{"compound": "hydrogenated amorphous carbon (a-C:H, 36 at.% H, C96H54 cell)", "system": "reaction C=C + H2O → C(OH)-CH of one molecule with one C=C bond, at one 1.34 Å bond picked as typical, with the attacked C bonded to 1 H and 2 C, and the double bond's other C to 1 H and 2 C at angles of 119° and 121° to the bond", "method": "r2SCAN+rVV10", "remark": "not checked against measurements; the glass is a bond-switching model", "reactant complex energy with respect to the isolated molecule and the empty glass [eV]": 0.05}
{"compound": "the gas-phase reaction Ni(dmap)2 + H2O → Ni(OH)(dmap) + Hdmap", "system": "dmap: 1-dimethylamino-2-propoxo", "method": "transition-state theory on r2SCAN-D4//PBE0-D3(BJ)", "remark": "not checked against measurements; the saddle lies below the separated products; a ground state's spin is unsure; the products need a change of spin; the barrier from the reactants' complex may be much higher", "log10 of the reaction frequency per molecule (s⁻¹) in 100 Pa of co-reactant at 200 °C": -1.4, "log10 of the reaction frequency per molecule (s⁻¹) in 100 Pa of co-reactant at 300 °C": -0.7, "log10 of the reaction frequency per molecule (s⁻¹) in 100 Pa of co-reactant at 400 °C": -0.2}
{"compound": "epsilon-Au3In", "system": "a < b setting", "method": "LAK", "remark": "not checked against measurements", "ballistic-limit conductance per cross-sectional area, current crossing the (111) plane [×10¹⁵ S/m²]": 0.807, "average Sharvin conductance per unit area over all plane orientations [×10¹⁵ S/m²]": 0.803}
{"compound": "extra H atom at an interstitial site near the amorphous Al2O3/amorphous InGaZn4O7 interface", "system": "on the a-Al2O3 side, 1.5 Å from interface 2, bonds: 1 O at charge +1, 2 Al at charge -1", "method": "DFT-r2SCAN", "remark": "one site in one model; its depth differs with its charge; the same calculation in HSE06 missed its lab check", "effective correlation energy U_eff at charge state 0 [eV]": -3.59}
{"compound": "amorphous TiO2 with 4.1 OH per 100 Å² of surface", "system": "TiCl4 adsorbed on a full inhibitor layer of bis(dimethylamino)dimethylsilane (bound by SiMe2(NMe2)2 + H* → SiC4H12N* + C2H7N; 2.0 per nm²), less one molecule per cell,, 1.46 nm² surface unit cell", "method": "r2SCAN+rVV10", "remark": "not checked against measurements; one patch of a glass that a learned potential made", "molecular ΔE_ads (negative for binding) [eV]": -1.05}
{"compound": "beta-Si3N4", "space_group": "P63/m", "system": "As on Si's site, net spin 1 μB at charge 0 and 0 μB at charge -1, in a metastable form at charge -1", "method": "HISS", "remark": "one charge is never the lowest (negative U); one vibration describes it poorly; such barriers missed their lab check, and real ones can be far lower", "ΔE_b for electron capture, q = 0 (classical, from potential energy curves along the configuration coordinate) [eV]": 0.90, "Marcus barrier for conduction-band electron capture by the 0 charge state [eV]": 0.22, "Marcus barrier for valence-band hole capture by the -1 charge state [eV]": 1.03}
{"compound": "layer of adsorbed P atoms on Ni/Si-terminated NiSi(010) (lattice parameters b < a < c)", "system": "1.16 nm² surface supercell", "method": "optB88-vdW//rev-vdW-DF2", "remark": "not checked against measurements", "average formation energy per adsorbate at a coverage of 0.9 nm⁻², relative to gas-phase PH3 and H2 [eV]": -1.38, "average formation energy per adsorbate at a coverage of 3.5 nm⁻², relative to gas-phase PH3 and H2 [eV]": -1.38, "average formation energy per adsorbate at a coverage of 5.2 nm⁻², relative to gas-phase PH3 and H2 [eV]": -1.15, "average formation energy per adsorbate at a coverage of 6.9 nm⁻², relative to gas-phase PH3 and H2 [eV]": -0.99, "average formation energy per adsorbate at a coverage of 10.4 nm⁻², relative to gas-phase PH3 and H2 [eV]": -0.76, "average formation energy per adsorbate at a coverage of 13.9 nm⁻², relative to gas-phase PH3 and H2 [eV]": -0.61}
{"compound": "CH2C(CH)O + O → CH2C(C)O + OH reaction with all species adsorbed on Ru(10-11)", "method": "harmonic transition-state theory on rev-vdW-DF2", "remark": "this method missed its lab check on barriers", "log10(k_f/s⁻¹) at 200 °C, per site at unit coverages": -0.3, "log10(k_f/s⁻¹) at 300 °C, per site at unit coverages": 2.0, "log10(k_f/s⁻¹) at 400 °C, per site at unit coverages": 3.7, "log10 of the reverse reaction rate per site in s⁻¹ at unit coverages and 300 °C": 2.5}
{"compound": "pair of neutral O and Mo atoms in vacuum", "system": "lowest-energy state found, zero impact parameter, as a function of c.m. collision energy", "method": "scalar-relativistic CCSD(T)", "remark": "not checked against measurements", "minimum interatomic separation R_min in a collision at 1000 eV [Å]": 0.4371}
{"compound": "a-InGaZnO4 functionalized with OH at 6.9 groups/nm²", "system": "surface O atom (bonded to Zn and Ga, and to Mo of the adsorbate; 0.6 Å below the adsorbate-free surface's top heavy atom) beside reacted MoO2Cl2 (split into ClMoO2 (on O) and Cl (on Ga)), adsorption density 0.86 nm⁻²", "method": "r2SCAN on r2SCAN+rVV10 geometries", "remark": "one small patch, and a learned potential made the glass; the surface is metastable, as it has a lower form; other products may be lower", "Bader atomic charge q(O) in the electronic ground state [e]": -1.14, "Q_Bader of O (final state, incl. core-hole charge) [e]": -0.74}
{"compound": "aq. reaction producing InBrCl2(H2O) + SbH3 from HBr + InCl2(SbH2)(H2O)", "system": "pure water as a continuum only, non-dissociated solutes at 1 mol/L", "method": "r2SCAN-D4/SMD//B3LYP-D4", "remark": "checked against only a few measurements", "reaction Gibbs energy Δ_rG at 25 °C [kJ mol⁻¹]": -25.9}
{"compound": "wurtzite AlN", "space_group": "P63mc", "system": "interstitial N next to interstitial N, charge 0, atom: N with 2 N at 1.26 to 1.39 Å and 2 Al at 1.81 to 2.28 Å, part of the defect", "method": "PBEsol ΔSCF on r2SCAN geometries", "remark": "such values missed their lab check", "binding-energy shift of the N 1s photoemission peak from its position in the defect-free material [eV]": 3.61}
{"compound": "the aqueous cleavage of the Si-N bond of Si(NH2)2F-NH2 (a cluster model of silicon nitride) by acid hydrolysis with H3O⁺", "system": "3 further explicit waters, etchant at 1 mol/L, associative path", "method": "B3LYP-D4/C-PCM", "remark": "this method missed its lab check; ωB97M-V's Si-N barriers are far below those from measured etch rates", "Gibbs free energy at 25 °C of the upper point relative to the lower point (points taken from the ωB97M-V barrier) [kJ mol⁻¹]": 45.7}
{"compound": "α-aluminum(III) oxide", "system": "F atom occupying an O lattice site paired with the O vacancy, charge -1, atom: F with 3 Al at 1.73 to 2.14 Å, part of the defect", "method": "r2SCAN ΔSCF", "remark": "such values missed their lab check, which had only other elements", "F 1s core-level shift with respect to F_O in the +1 charge state [eV]": -2.28, "initial-state F 1s binding-energy shift with respect to the F_O defect with charge +1 [eV]": -2.20, "final-state contribution to the F 1s core-level shift relative to F on the O site in charge state +1 [eV]": -0.08}
{"compound": "diamond cubic Si", "space_group": "Fd-3m", "system": "Al on Si's site next to In on Si's site, charge -1, spin 1/2, about C3v symmetry, nucleus: Si with 3 Si at 2.34 to 2.35 Å and 1 Al at 2.39 Å, 2.39 Å from the atom with the most spin, mean of 3 alike", "method": "DD-PBE0 on HSE06 geometries", "remark": "the isotropic part lacks core polarization", "A_iso(²⁹Si) [MHz]": -5.93, "²⁹Si anisotropic HFCC A_aniso (A∥ = A_iso + 2A_aniso) [MHz]": -2.38}
{"compound": "a-Ga-Zn-O (cation ratio Ga:Zn = 1:2)", "system": "Zn atom (neighbours O at 1.88, 1.91 and 1.92 Å; nearest metal Zn at 2.79 Å; 2.1 Å from the defect) at an O vacancy (charge +1; the missing O was bonded to 1 Ga and 3 Zn; nearest metals Zn at 2.0 Å, Zn at 2.1 Å, Zn at 2.3 Å, Zn at 3.0 Å and Ga at 3.0 Å)", "method": "HSE06 on r2SCAN geometries", "remark": "not checked against measurements; a learned potential made the glass; the isotropic part lacks core polarization; this form is never the stable one in HSE06", "A_iso(⁶⁷Zn) [MHz]": 54.6, "⁶⁷Zn hyperfine coupling A_xx (smallest-magnitude principal value) [MHz]": 44.6, "zinc-67 principal hyperfine parameter A of intermediate magnitude [MHz]": 49.9, "zinc-67 principal hyperfine parameter A of largest magnitude [MHz]": 69.3}